Calculated properties

Calculations on Dion–Jacobson layered perovskite Ta3Ba2CsO10 with a calculation of effective masses (r2SCAN on HSE06's structure, without spin-orbit coupling) yield a splitting between the top two valence bands at the VBM of 0.00 eV, a smallest vertical gap to the next band up among states near the conduction band edge of 0.62 eV and a minimum energy spacing between the highest and second-highest valence bands near the band edge of 0.00 eV.
With r2SCAN+rVV10, we obtain for Bi4RuBr2 [No. 12] a splitting between the top two valence bands at the VBM of 0.75 eV, a smallest vertical gap to the next band up among states near the conduction band edge of 0.28 eV, a minimum energy spacing between the highest and second-highest valence bands near the band edge of 0.21 eV and a heavier-carrier mean m* of 3.21 m_0.
With r²SCAN, we obtain for Al4As2O9 [P-3c1] a splitting between the top two valence bands at the VBM of 0.20 eV, a smallest vertical gap to the next band up among states near the conduction band edge of 0.00 eV, a minimum energy spacing between the highest and second-highest valence bands near the band edge of 0.00 eV, an energy separation between the CBM and the opposite-spin conduction band edge of 0.00 eV and a magnitude of the exchange splitting of the valence band edge of 0.00 eV.
With r²SCAN, we obtain for MnBaSbF [No. 129] a splitting between the top two valence bands at the VBM of 0.00 eV, a smallest vertical gap to the next band up among states near the conduction band edge of 0.00 eV and a minimum energy spacing between the highest and second-highest valence bands near the band edge of 0.00 eV.